First-principles data

cubic AlIr (Pm3̄m), sodium diffusion via vacancies, on Al's site, paired with a vacancy of Al by PBEsol on r2SCAN geometries (remark: not checked against measurements; may not be converged with the cell's size) -> solute–vacancy binding energy (positive = attractive) -0.29 eV
(101) face of alpha-cristobalite (SiO₂) bearing 4.9 NH₂ groups per square nanometer, surface Si atom (bonded to 3 O, and to O of the adsorbate; 1.6 Å below the adsorbate-free surface's top heavy atom) beside reacted CO (turned into CH2NO (with NH2 from the slab, on Si)), coverage 0.61 per nm² by r2SCAN ΔSCF on r2SCAN+rVV10 geometries (remark: its lab check passed, but had no case like this; one of several forms of this termination; the surface is metastable, as it has a lower form; other products may be lower) -> Si 2p3/2 binding energy (referenced to the vacuum level of the adsorbate-free surface, calibrated to one measured line) 107.31 eV, binding energy offset of the silicon 2p3/2 photoemission peak from the substrate's own peak 0.29 eV, Si 2p3/2 XPS shift due to initial-state effects, measured from the substrate's own peak 0.29 eV, Si 2p3/2 final-state shift vs. the substrate line 0.00 eV
reaction MoH2Cp2* → MoHCp2* + H* on Mo(110) precovered with 11.4 H per nm², 1.75 nm² cell by optB88-vdW//rev-vdW-DF2 (remark: the same calculation in rev-vdW-DF2 missed its lab check on clean surfaces' barriers; an adsorbate's ring lies on the surface, and has nearly left its metal; an adsorbed state may be short-lived) -> barrier height from the adsorbed reactant to the transition state 0.13 eV
MFM capacitor at V = 0 (film: Pca21 HfO₂ (001), both electrodes: Rh (110)), 8 cation planes thick, fcc Rh strained to fit the film, abrupt single-domain model, polarization counted from cubic fluorite, polarized from bottom to top, with one O moved from the film's outermost layer into the electrode at the top interface, one per 79 Å², neutral cell by r2SCAN+rVV10 (remark: not checked against measurements) -> minimum vacancy–rhodium separation after structural relaxation 2.41 angstrom, minimum vacancy–oxygen separation after structural relaxation 1.95 angstrom, minimum vacancy–hafnium separation after structural relaxation 1.70 angstrom, distance from the moved O to the nearest Rh after relaxation 1.94 angstrom
IrO2 (P42/mnm), Ag migration by the vacancy mechanism, on Ir's site, paired with a vacancy of Ir by PBEsol on r2SCAN geometries (remark: not checked against measurements; a structure wasn't relaxed in its final electronic state; activation energies built on it missed their lab check) -> energy barrier for migration parallel to [001] 4.58 eV, upper bound on the barrier to 3D long-range migration, Em 4.73 eV, peak energy of the highest impurity–vacancy exchange step, measured from the most strongly bound impurity–vacancy pair 4.58 eV
CH2 adsorbed on Rh(111) precovered with 3.0 PF3 per nm², 1.01 nm² cell by RPBE//rev-vdW-DF2 (remark: the same calculation in rev-vdW-DF2 missed its lab check on clean surfaces) -> formation energy ΔEf with respect to gaseous CH₄ and H₂ 1.28 eV, ΔE_ads relative to the clean surface (positive = weaker adsorption) 0.09 eV
amorphous In-Ga-Zn-O (In:Ga:Zn = 3:1:1), In atom (bonded to 6 O at 2.07 to 2.32 Å), defect-free, quenched sample 7 by LAK on r2SCAN geometries (remark: such values missed their lab check, which had only other elements; a learned potential made the glass) -> nuclear quadrupole interaction constant C_Q(¹¹⁵In) -194 MHz
gaseous MoO2Et, name: ethyldioxomolybdenum by G0W0@ωB97X-D3(BJ)//ωB97X-D3(BJ) (remark: not checked against measurements) -> ionization energy of occupied level 13, counted from the highest, degenerate levels grouped 17.0 eV, ionization energy of occupied level 14, counted from the highest, degenerate levels grouped 21.3 eV, ionization energy of occupied level 15, counted from the highest, degenerate levels grouped 25.6 eV, ionization energy of occupied level 16, counted from the highest, degenerate levels grouped 27.0 eV, ionization energy of occupied level 17, counted from the highest, degenerate levels grouped 27.7 eV